Computed values

According to HISS+SOC, ordered Sn0.25Ge0.75Pb2 (space group P3m1, trigonal) has a volume of 35.3 Å³ per atom.
At the PET-OMAD-S (machine-learned potential) level, ordered Cd0.25Hg0.75S0.25Se0.25Te0.5 (space group Cm, monoclinic) shows a formation energy of -0.22 eV per atom.
According to LDA, AsBiCd2Sb2Sn2 (space group C2, monoclinic) has a volume of 32.2 Å³ per atom.
At the PET-OMat-S (machine-learned potential) level, B1 aluminum nitride shows a mean lattice thermal conductivity at 300 K of 56.81 W/(m K) and a mean lattice thermal conductivity at 300 K with a single isotope of each element of 56.84 W/(m K). In the lab, AlN (wurtzite, P63mc) shows a thermal conductivity of 180 W/(m K) (ceramic).
At the r²SCAN level, HgPb2Se6Sn3 (space group C2/m, monoclinic) ([010] axis strained uniaxially by -1%) shows a volume of 28.0 Å³ per atom.
At the SCAN0 level, CaBi2O6 (space group P-31m) shows a computed smallest direct gap of 3.730 eV.
According to LDA (VWN), Al2PSb (space group C2/m) (on the lattice of Ga2PSb) has a density of states within about 0.2 eV of the Fermi level of 0.375 states/eV per atom and a mean Fermi velocity of 8.781 10⁵ m/s.
According to PET-OMAD-S (machine-learned potential), BeCu2GeS3Se (space group Cm, monoclinic) has a formation energy of -0.49 eV per atom.
At the AFQMC level, ordered CdS0.5Se0.5 (space group R3m, rhombohedral) shows a cohesive energy of 2.741 eV/atom.
At the r²SCAN level, Ba4Zn5Bi (space group C2/m) shows a volume of 31.3 Å³ per atom.
At the HSE level, ordered Ta0.5Nb2.5Si (space group P-4m2, tetragonal) shows a computed band gap of 0.00 eV.
According to r²SCAN, BeMg3Te4 (space group Cm, monoclinic) has a mean distance from Te to its nearest neighbour of 2.570 Å.